First-principles data

According to DFT-PBEsol, FeGa2Mn2Ni2Ru [No. 115] has an atomic volume of 12 Å^3/atom. According to DFT-PBEsol, Mg$_{Ca}^{0}$ in tetragonal rubidium calcium magnesium antimonide Rb$_{2}$CaMgSb$_{2}$ [P-4m2, tetragonal] (24-atom supercell, referenced to the pure elements) has a defect formation energy of 0.7 eV. According to DFT-r2SCAN, the (001) surface plane of monoclinic calcium bismuth fluoride Ca$_{2}$BiF [P2$_{1}$/c, monoclinic] (10.3 Å slab) has a calculated band gap of 1.9 eV. According to DD-r2SCANH, As substituting for Bi (12-fold site) in Ba5Bi2O2 [P4/mmm] (1 in 8) has a calculated max. energy gap near E$_{F}$ of 1.061 eV and a calculated ε(lowest unoccupied) − ε(highest occupied) of 1.061 eV. According to SevenNet-l3i5 (machine-learned potential), V$_{O}^{0}$ (3-fold site) in tetragonal magnesium titanium oxide MgTi$_{4}$O$_{8}$ [I-4m2, tetragonal] (26-atom supercell, referenced to the pure elements) has a defect formation energy of 5.2 eV. At the DFT-PBEsol level, In$_{Ba}^{0}$ in tetragonal intermetallic BaZnIn$_{3}$ [I4mm, tetragonal] (25-atom simulation cell) shows a near-Fermi-level density of states (DOS, window half-width ≈ 0.4 eV) of 0.391 states/eV per atom. At the PBEsol+DMFT level, V$_{Mo}^{0}$ in orthorhombic CuMoO$_{4}$ (copper molybdate) [Cmcm, orthorhombic] (36-atom simulation cell) shows a largest screened d-shell local moment in the paramagnetic phase of 0.951 μ_B and a largest equal-time local magnetic moment of any d shell of 1.050 μ_B. At the DFT-r2SCAN level, V$_{P}^{0}$ (site 1 of 2) in orthorhombic In$_{8}$P$_{5}$As$_{2}$Sb [Amm2, orthorhombic] (32-atom simulation cell) shows a calculated ε(lowest unoccupied) − ε(highest occupied) of 0.000 eV. At the GW (G0W0 from PBE) level, the (010) surface of SrSnS2 [Cm] (8.8 Å film) shows a calculated band gap of 1.9 eV. At the DFT-HSE06 level, Ga$_{Si}$ (5-fold site) in tetragonal yttrium iridium silicide YIrSi$_{3}$ [I4mm, tetragonal] (sublattice concentration 1/15) shows a near-Fermi-level density of states (DOS, window half-width ≈ 0.4 eV) of 0.215 states/eV per atom. According to DFT-PBEsol, Zn substituting for Pt (site 4 of 4) in Pt9CuSn2 [P4/mmm] (1 in 18) has a substitutional energy of -0.9 eV. At the DFT-r2SCAN level, Ge$_{Sb}$ (site 4 of 4) in monoclinic In$_{5}$GaAs$_{2}$Sb$_{4}$ [Pm, monoclinic] (sublattice concentration 1/8) shows a lattice constant a of 7.075 angstrom, a length of lattice vector b of 4.060 angstrom, a cell parameter along the c axis of 10.58 angstrom, an average distance from the impurity site to the 6 nearest atoms of 2.903 angstrom and a ΔV$_{atom}$/V$_{atom}$ of -1.543 %. At the DFT-HSE06 level, the (010) surface plane of orthorhombic intermetallic Ba$_{2}$PtAuAl$_{4}$ [Amm2, orthorhombic] (8.5 Å slab) shows a work function φ of 3.8 eV. At the SevenNet-0+D3(BJ) (machine-learned potential) level, the (100) surface plane of tetragonal strontium titanium platinum oxide Sr$_{2}$TiPtO$_{6}$ [I4/m, tetragonal] (8.2 Å slab) shows a specific surface energy of 1.3 J/m^2. At the DFT-r2SCAN level, Pb substituting for As (4-fold site) in Ca2Cu4GeAs3 [C222] (1 in 9) shows a near-Fermi-level density of states (DOS, window half-width ≈ 0.4 eV) of 0.262 states/eV per atom. At the DFT-r2SCAN level, V$_{P}^{0}$ (site 4 of 5) in monoclinic In$_{3}$Al$_{3}$P$_{5}$Sb [Cm, monoclinic] (36-atom simulation cell) (remark: doubtful) shows a net spin magnetic moment per cell of 0.250 μ_B and a largest local magnetic moment (spin contribution) of 0.027 μ_B. According to r2SCAN+rVV10, Cd$_{Mo}$ in molybdenum trioxide-II (sublattice concentration 1/8) has a substitutional energy of 10.3 eV. At the HSE06+D3(BJ) level, Va$_{Cl}^{0}$ (next to 2 Mg and 1 V) in monoclinic magnesium vanadium chloride MgV$_{2}$Cl$_{6}$ [C2/m, monoclinic] (27-atom supercell, referenced to the pure elements) (remark: not the ground state; doubtful: it includes the strain energy of another functional's geometry) shows a defect formation energy of 4.8 eV. According to DFT-PBEsol, Li$_{Nb}$ (5-fold site) in γ-Nb$_{4}$N$_{3}$ [I4/mmm, tetragonal] (sublattice concentration 1/20) has a substitutional energy of 0.4 eV. According to TM, In$_{Sn}$ (site 3 of 3) in trigonal NbSn$_{3}$S$_{7}$Se [P3m1, trigonal] (sublattice concentration 1/9) (remark: doubtful: it includes the strain energy of another functional's geometry) has a substitutional energy of 0.8 eV. According to HISS, cubic cesium indium chromium chloride Cs$_{2}$InCrCl$_{6}$ [Fm-3m, cubic] (remark: not the ground state) has a calculated band gap of 2.6 eV. According to DFT-r2SCAN, Zn substituting for In in Y2ZrInC [P4/mmm] (1 in 6) has a lattice constant a of 4.873 angstrom, a cell parameter along the c axis of 4.618 angstrom, an average distance from the impurity site to the 12 nearest atoms of 3.360 angstrom and a ΔV$_{atom}$/V$_{atom}$ of -0.421 %. According to DFT-r2SCAN, H$_{O}$ (site 1 of 3) in alpha-lanthanum metaborate (sublattice concentration 1/36) has a substitutional energy of 6.9 eV. At the HSE12s level, monoclinic Sr$_{2}$P$_{2}$O$_{7}$ (strontium pyrophosphate) [C2/m, monoclinic] shows a calculated minimum direct band gap of 7.321 eV.